the reaction CHF=CH(g) + e⁻ → CHFC⁻(g) + H(g) (parent molecule: 2-fluorovinyl radical) was studied in PBE0-D3(BJ)//ωB97X-D3(BJ) (remark: not checked against measurements), where its E<sub>th</sub> (thermochemical, 0 K) equals 2.36 eV.